First-principles data

## the gas-phase reaction InMe2(NEt2) → InMe(NEt2) + Me
CCSD(T)//PBE0-D3(BJ) results
remark: not checked against measurements
bond dissociation enthalpy, ΔH_298: 266.0 kJ mol⁻¹

## gas-phase ion-pair formation e⁻ + GaH2(NMe2) → GaH(NMe2)⁺ + H⁻ + e⁻
B2GP-PLYP-D3(BJ)//ωB97X-D3(BJ) results
remark: not checked against measurements
minimum energy thermochemically required for the reaction at 0 K: 9.41 eV

## Pt3Ge (I4/mcm), r2SCAN structure
DFT (PBEsol) results
remark: the lattice has imaginary phonons at 295 K in one or more functionals
average carrier speed at the Fermi level: 3.45 ×10⁵ m/s

## (111)-oriented polar orthorhombic Hf0.5Zr0.5O2 (space group Pca2_1) between short-circuited (0001)-oriented ruthenium electrodes, 6 cation planes thick, ordered alloy, hcp Ru strained to fit the film, abrupt single-domain model, polarization counted from cubic fluorite, polarized from bottom to top, with one added H atom just above cation plane 4 from the bottom (by its place in the cubic fluorite), one per 45 Å², neutral cell
RPBE on r2SCAN+rVV10 geometries results
remark: not checked against measurements
formation energy of the added H (relative to H2 at 0 K, uncorrected): 0.98 eV

## clean Si(001)-2×1, with its top layer of Sb, reaction In (adatom) + Sb (top layer) → In (top layer) + Sb (adatom) (incorporation of an adatom), 2.36 nm² cell
r2SCAN+rVV10 results
remark: includes a rearrangement of the surface; its k-points omit Γ, so the gap may be too wide
calculated gap of the thin slab with its surface states (with In as an adatom): 0.37 eV

## an isolated pair of neutral Sn and Xe atoms, lowest electronic state found, classical scattering by the repulsive part of the potential, by centre-of-mass energy
scalar-relativistic CCSD(T) results
remark: not checked against measurements
diffusion cross-section Q⁽¹⁾ at E = 100 eV: 6.06 Å²
diffusion cross-section Q⁽¹⁾ at E = 300 eV: 3.79 Å²

## interstitial phosphorus impurity just beneath the (0001) face of ruthenium, 1.7 P atoms/nm², most stable site 2.15 to 4.3 Å deep
rev-vdW-DF2 results
remark: this method missed its lab check on pure metals
absorption energy of P relative to PH3(g) − 3/2 H2(g) (negative = exothermic): 3.45 eV
energy relative to the P adatom: 5.70 eV

## rutile GeO2 (P42/mnm), Zr on Ge's site, with the pure elements as reservoirs
r2SCAN with HSE06 band edges results
remark: not checked against measurements
formation energy ΔEf with the Fermi level at the center of the bandgap: -4.28 eV
lowest-formation-energy charge state at midgap: 0.00 e

## gas-phase dissociative electron attachment e⁻ + TeH(OEt) → Te(OEt) + H⁻
ωB97M-V//ωB97X-D3(BJ) results
remark: not checked against measurements
minimum energy thermochemically required for the reaction at 0 K: 1.84 eV

## MoOBr3* dissociation to MoOBr2* + Br* on C/Mo(110) with 8.9 C atoms/nm², 1.12 nm² cell
harmonic transition-state theory on r2SCAN+rVV10//rev-vdW-DF2 results
remark: the same calculation in rev-vdW-DF2 missed its lab check on clean surfaces' barriers; the surface itself rearranges; the layer rearranges into a higher form than its reference, and a lower one may exist; an adsorbed state may be short-lived; the layer rearranges into a lower form than its reference; the layer has a lower arrangement that the search missed; may include a further rebuilding of the surface
log10 of the reverse rate coefficient in s⁻¹ per surface site at 300 °C, for unit coverages of the reacting species: 2.4

## wurtzite-type Al0.75Sc0.25N with lanthanum substituted on 8.33% of the cation sites, (0001) film at -3% biaxial strain, one quasi-random Al32Sc12La4N48 cell, uniform polarization reversal through the layered hexagonal structure
DFT-LDA results
remark: not checked against measurements
energy difference between the reversed and initial states at fixed dopant positions: 17.7 meV per formula unit
½ΔP on switching, c-axis component: 128.1 μC/cm²

## SiH2(NEt2)2 adsorbed on α-cristobalite SiO2(101) with 4.9 Si-CH3 per nm², coverage 0.61 per nm², intact
r2SCAN+rVV10 results
Bader charge on the adsorbate (net, positive for electron loss): 0.02 e
vacuum level shift ΔE_vac due to adsorption: -0.10 eV

## the gas-phase dissociation IrBr(CO) → IrBr + CO
PBE0-D3(BJ)//ωB97X-D3(BJ) results
remark: not checked against measurements
dissociation energy at 0 K: 2.78 eV

## BCl3 adsorbed on TiN(111), with a full layer of O in the places of the next N, and H on one O in three, coverage 1.08 per nm², intact
rev-vdW-DF2 results
remark: not checked against measurements; an idealized termination
adsorption energy (negative if bound): -1.22 eV

## hydrogenated amorphous silicon carbonitride (SiCN:H) with 39% H (modelled as Si36N22C28H54), reaction Si-C + HBr → Si-Br + H-C of one molecule with one Si-C bond, at one 1.87 Å bond picked for a low product, with the attacked Si bonded to 1 H, 1 N and 2 C, and the leaving C to 4 Si at angles of 104°, 108° and 129° to the bond
r2SCAN+rVV10 results
remark: not checked against measurements; the glass is a bond-switching model
relative energy ΔE of the reactant complex (free gas + empty glass = 0): -0.44 eV

## initial complex of WF6 with Al(C2H5)3 on the gas-phase ligand-exchange pathway to W(C2H5)F5 + Al(C2H5)2F, singlet
ωB97M-V//ωB97X-D3(BJ) results
remark: not checked against measurements
enthalpy minus the summed enthalpies of the isolated reactants, all at 298 K: -20.4 kJ mol⁻¹

## interstitial H near the interface of SiO2 on Si(001) (model 3), 5.6 Å into the amorphous SiO2 from interface 1, bonded to 1 O at charge +1, bonded to 1 Si at charge -1
TASK results
remark: one site in one model; one charge is only metastable; a lower state of another sort isn't counted; the same calculation in HSE06 missed its lab check
thermodynamic transition level ε(+1/0) relative to the Si valence band maximum: 1.25 eV

## non-polar orthorhombic Hf0.5Zr0.5O2 (space group Pbcn) with substitutional molybdenum at 12.5% of cation sites and charge-compensating vacancies at 6.25% of cation sites, stress-free, one quasi-random Zr14Hf12Mo4O64 cell
DFT-LDA results
remark: not checked against measurements
shortest edge length of the pseudo-cubic unit cell: 4.962 Å
intermediate pseudocubic lattice parameter: 5.049 Å
largest pseudocubic lattice parameter: 5.309 Å

## gas-phase ion-pair formation e⁻ + Te(vinyl)Cl → TeCl⁻ + C2H3⁺ + e⁻
B2GP-PLYP-D3(BJ)//ωB97X-D3(BJ) results
remark: not checked against measurements
minimum energy thermochemically required for the reaction at 0 K: 8.92 eV

## amorphous TiO2 with 4.1 OH per nm², full inhibitor layer of trimethoxy(propyl)silane (bound by Si(nPr)(OMe)3 + H* → SiC5H13O2* + CH4O), 1.46 nm² cell, 2.0 molecules per nm²
r2SCAN+rVV10 results
remark: one patch of a glass that a learned potential made; sensitive to the site
average Si-O bond length to the surface: 1.63 Å
average O-Ti bond length to the surface: 2.22 Å
mean charge of a molecule's largest adsorbed fragment from Bader analysis: 0.86 e
difference in cell dipole moment, inhibited minus uninhibited surface (positive if its positive end points outward): 0.63 e Å

## wurtzite ZnO, missing Zn atom complexed with substitutional N on the O site, charge -2, spin 1/2, about Cs symmetry, nucleus: O with 4 Zn at 1.95 to 2.03 Å, 3.12 Å from the atom with the most spin, mean of 2 alike
r2SCAN on HSE06 geometries results
¹⁷O quadrupole coupling constant: 0.66 MHz
∫(ρ↑ − ρ↓) dV over the atom's Voronoi cell: 0.006 electrons

## amorphous InGaZnO_x (In/Ga/Zn molar ratio 5/1/3), O atom (bonded to 2 In and 2 Zn; 3.51 Å from the defect) at an O vacancy (charge 0; the missing O was bonded to 3 In and 1 Zn; nearest metals In at 1.7 Å, In at 1.9 Å, Zn at 2.2 Å, In at 2.7 Å and In at 3.5 Å)
LAK on r2SCAN geometries results
remark: such values missed their lab check; a learned potential made the glass
¹⁷O quadrupole coupling constant (C_Q): -3.19 MHz

## bare Ir(111), C atom (bonded to 3 H and N; one of 8 alike) of intact adsorbed Hf(NMe2)4, coverage 0.98 per nm²
r2SCAN+rVV10 results
shortest C-H bond distance: 1.09 Å
longest C–H bond length: 1.10 Å
C-N bond distance: 1.47 Å
height h above the top non-H atom of the adsorbate-free slab: 2.8 Å

## Mo substituting for Si at the asymmetric 60° grain boundary (-9 3 4)/(-5 -1 20) in C11b MoSi2, lowest arrangement found, 1.66 antisite atoms per nm²
r2SCAN meta-GGA results
remark: not checked against measurements; a lower structure may exist
⟨E_seg⟩ per antisite atom (bulk MoSi2 substitutional reference, negative if bound): -3.88 eV

## elementary step SiHN(CH3)2* + * → N(CH3)2* + SiH* on Si-terminated Mo5Si3(110)
r2SCAN+rVV10//rev-vdW-DF2 results
remark: the same calculation in rev-vdW-DF2 missed its lab check
ETS − EIS, with the adsorbed reactant as initial state: 1.09 eV

## AlMe2Cl adsorbed on the bare Cu2O(111) surface, coverage 0.81 per nm², intact
r2SCAN+rVV10 results
remark: the surface is metastable, as it has a lower form; at best metastable, as a reacted form is lower in r2SCAN+rVV10
shortest bond from adsorbate Cl to surface Cu: 2.20 Å
shortest bond from adsorbate C to surface Cu: 2.07 Å
shortest bond from adsorbate H to surface Cu: 1.80 Å
shortest bond from adsorbate Al to surface O: 1.78 Å
largest change in aluminum-chlorine bond length on adsorption: 0.211 Å
largest change in aluminum-carbon bond length on adsorption: 0.114 Å

## aqueous [SnCl(H2O)5]³⁺, octahedral, singlet
B3LYP-D4/C-PCM with no outer waters results
internuclear distance between the most positively charged H and the O bonded to it: 0.979 Å
zero-point energy: 336.5 kJ mol⁻¹
coordination number of Sn: 6

## gaseous RuCl2Br, name: bromodichlororuthenium
ωB97M-V//ωB97X-D3(BJ) results
sextet–quartet electronic energy gap, E(sextet) − E(quartet): 0.41 eV
ΔE_elec (doublet − quartet): 0.44 eV

## zinc-blende InP (F-43m), B on In's site next to a vacancy of In, in the lowest form on its migration path
HSE06 hybrid DFT results
remark: the same calculation in r2SCAN missed its lab check
Ω_rel for q = -3 with EF at the valence-band maximum: -53.5 Å^3
defect relaxation volume in charge state -3 at EF = E_CBM: -96.0 Å^3

## amorphous InGaZnO_x (In/Ga/Zn molar ratio 3/1/2), O atom (bonded to 1 In and 2 Zn; 3.13 Å from the defect) at interstitial H (charge +1; as a hydroxyl; nearest metals Ga at 2.7 Å, In at 2.8 Å, In at 2.8 Å, In at 2.8 Å and Zn at 2.9 Å)
r2SCAN meta-GGA results
remark: such values missed their lab check; a learned potential made the glass; includes a lasting rearrangement of the glass
¹⁷O quadrupole coupling constant (C_Q): 4.77 MHz
EFG asymmetry parameter η: 0.66

## amorphous InGaZnO_x (In/Ga/Zn molar ratio 2/1/1), O atom (bonded to 1 In and 2 Ga at 1.84 to 2.06 Å), defect-free, quenched sample 3
LAK on r2SCAN geometries results
remark: such values missed their lab check; a learned potential made the glass
¹⁷O quadrupole coupling constant (C_Q): 4.80 MHz

## diamond-cubic Ge (Fd-3m), substitutional O, charge -1, 1 unpaired electron, O relaxed off the site, like an interstitial beside a vacancy, no free-carrier scattering, 1e20 defects/cm³
HSE06 (partly with r2SCAN force constants) + T-matrix and Boltzmann transport results
remark: the same calculation in r2SCAN missed its lab check on dopants that give free carriers; leaves out scattering by the defect's spin or reorientation; from a small supercell, whose images affect the defect strongly; rough, as an atom is too loosely held to be harmonic
lattice thermal conductivity reduction at room temperature: 60 %
added lattice thermal resistivity Δ(1/κL) at room temperature: 23 m K/kW